Compound & Space group & Functional & Calculated energy gap [eV] \\
\hline
Au$_5$PdSn$_2$ & Pmm2 & DFT (PBE) & 0.00 \\